Q: What does r2SCAN ΔSCF on r2SCAN+rVV10 geometries give for a surface Mo atom (bonded to 10 Mo, and to N of the adsorbate; 0.1 Å above the adsorbate-free surface's top heavy atom; one of 2 alike) beside reacted Sn(NMe2)4 (split into C4H12N2Sn (on Mo) and 2 × C2H6N (on Mo)) on bare Mo(110) (coverage 0.89 per nm²) (remark: its lab check passed, but had no case like this; other products may be lower)?
A: The Mo 3d5/2 core-level binding energy (CLBE, Fermi-level reference, aligned to one measured peak) is 227.74 eV, the Mo 3d5/2 CLS relative to the substrate component is -0.16 eV, the Mo 3d5/2 core-level shift excluding final-state screening, relative to the same line of the substrate is -0.06 eV and the final-state contribution to the Mo 3d5/2 core-level shift relative to the substrate peak is -0.10 eV.